First-principles data

N2O on fluorinated β-phase Ga2O3(010) with terminal and bridging F densities of 2.9 and 8.7 nm⁻², coverage 0.73 per nm², intact; HSE06-D3//r2SCAN+rVV10 (remark: not checked against measurements; the surface is metastable, as it has a lower form); adsorption energy (negative if bound): -0.55 eV
reactant adduct in the vapor-phase protolysis step MoCl4 + HCOOH → Mo(HCOO)Cl3 + HCl, triplet; ωB97X-D3(BJ); H-Cl distance (bond that the reaction forms): 2.11 Å; H-Cl Mayer bond order (bond that the reaction forms): 0.14
α-Al2O3 (R-3c), Fe on Al's site, net spin 4 μB at charge -1 and 3 μB at charge -2; DD-r2SCAN + one-dimensional multiphonon theory with HSE06 coupling (remark: other routes probably dominate; depends on where the coupling is taken; such values missed their lab check badly, and real capture can be far faster); direct multiphonon capture cross-section at 300 K (electron capture at charge -1): 3.8e-19 cm²
formation of [IrH2(acac)(CO)2] by gas-phase oxidative addition of H2 to [Ir(acac)(CO)2], acac: acetylacetonate; ωB97X-D3(BJ); activation entropy at 298 K and 1 bar (from separated reactants, singlet path): -104.8 J/(mol K); zero-point contribution to the activation enthalpy (from separated reactants, singlet path): 9.1 kJ/mol
Nb (Im-3m), r2SCAN structure; HSE; ballistic conductance per area (across the (001) plane): 1.90 ×10¹⁵ S/m²; ballistic conductance per area (across the (110) plane): 1.83 ×10¹⁵ S/m²; ballistic conductance per area (across the (111) plane): 1.84 ×10¹⁵ S/m²
MgO (Fm-3m), Li on Mg's site, charge -1, no free-carrier scattering, 1e20 defects/cm³; PBEsol (partly with r2SCAN force constants) + T-matrix and Boltzmann transport (remark: the same calculation in r2SCAN missed its lab check on dopants that give free carriers; the defect's scattering is probably a little low); lattice thermal conductivity at 200 K: 77.2 W/(m K); lattice thermal conductivity at 400 K: 36.0 W/(m K); lattice thermal conductivity at 600 K: 22.8 W/(m K)
TiSi2 (Fddd), Ru on Si's site, with a the shortest axis and c the longest; r²SCAN (remark: not checked against measurements); formation energy relative to that of Ru's most stable site (extreme Ti-rich limit, where a native defect costs no energy): 0.07 eV; formation energy relative to that of Ru's most stable site (extreme Si-rich limit, where a native defect costs no energy): 5.55 eV; formation energy relative to that of Ru's most stable site (chemical potentials midway between their two extremes): 2.81 eV
amorphous InZnO_x (In/Zn = 1/1), O atom (neighbours In at 2.05 Å (which has 5 O), In at 2.09 Å (5 O), In at 2.18 Å (6 O); 2.54 Å from the defect) at an O vacancy (charge 0; the missing O was bonded to 4 In; nearest metals In at 1.9 Å, In at 2.1 Å, In at 2.2 Å, In at 2.4 Å and Zn at 3.5 Å); r2SCAN with half a core hole (remark: such values missed their lab check; a learned potential made the glass; it may ionize in a larger cell); shift of the onset of the O K-edge absorption (relative to the same atom without the defect): -0.50 eV; shift of the centroid of the O K-edge absorption (relative to the same atom without the defect): -0.47 eV